First-principles data

With r²SCAN, we obtain for Sr₄CaO₅ (space group I4/m) a density of 4.74 g/cm3, an E_compound − E_competing phases of 20 meV atom⁻¹ and a crystal binding energy relative to isolated atoms of 5.34 eV/atom. Calculations on chalcopyrite magnesium germanium arsenide with HSEsol yield a formation energy from the elements of -0.33 eV/atom. With Boltzmann equation in the hybrid HSE06, we obtain for SrZr(BO₃)₂ (space group R3̄) (temperature: 300) an average κL at 300 K (HSE06, BTE) of 4.71 W/(m·K), a HSE06 Boltzmann-transport lattice thermal conductivity κl along the poorest-conducting direction at 300 K of 3.52 W/(m·K), a ratio of maximum to minimum directional lattice thermal conductivity at 300 K from the Boltzmann transport equation with HSE06 of 1.51, a mean ratio of phonon linewidth to phonon frequency at 300 K from the Boltzmann equation with HSE06 force constants of 2.15 % and a relative weight of the Wigner coherence term in κ_lat at 300 K (BTE with the HSE06 hybrid functional) of 5.87 %. With linear response in r2SCAN, we obtain for MgZnGa₂ (space group P4/mmm) an EPC constant λ calculated with r2SCAN of 0.72. With r²SCAN, we obtain for the Ca₂HfO₄(111) surface (space group Pbam) a valence band maximum below the vacuum level of 4.93 eV. Calculations on niobium monoxide (space group Pm3̄m) with r2SCAN, from the optical spectrum yield a free-carrier plasma frequency ωp of 5.37 eV. Calculations on Zr₅TiN₆ (space group C2/m) with phonons alone in r2SCAN, at 300 K yield a r2SCAN electron mean free path at 300 K of 3.8 nm. Calculations on LiTiO2 (space group I41/amd) (temperature: 300) with self-consistent phonons (a learned potential corrected by r2SCAN, on DFT's structure as the potential relaxed it when warm) yield a lowest static phonon frequency in the supercell at 300 K (SCPH, r2SCAN-corrected potential) of 116 1/cm, a lowest static phonon frequency among unit-cell-doubling modes at 300 K from SCPH using an r²SCAN-corrected interatomic potential of 137 1/cm, a static frequency of the lowest Γ-point optical phonon at 300 K from SCPH with an r2SCAN-corrected potential of 177 1/cm, a degree of anharmonicity at 300 K with zero-point vibrations included (SCPH, ML potential corrected to r2SCAN) of 0.25, an equilibrium volume at 300 K (SCPH, r2SCAN-corrected MLIP) of 8.79 Å³ per atom and a F_vib(300 K, SCPH, r2SCAN-corrected MLIP) of 54.4 meV atom⁻¹. Calculations on TaFeGe (space group Pnma) with r2SCAN, from the optical spectrum yield a free-carrier plasma frequency ωp of 2.34 eV. Calculations on Y₄Zr₃O₁₂ (space group P1̄) with r²SCAN yield a volume of 13.2 Å³ per atom. Calculations on Ti13Ni2 (space group P-1) with r2SCAN+rVV10, from the optical spectrum yield a free-carrier plasma frequency ωp of 1.79 eV. Calculations on dinickel nitride (space group P4/mmm) with r2SCAN+rVV10 yield a density of 7.86 g/cm3, an E_compound − E_competing phases of 68 meV atom⁻¹, a crystal binding energy relative to isolated atoms of 4.82 eV/atom and a Fermi-level density of states of 0.66 per eV per atom.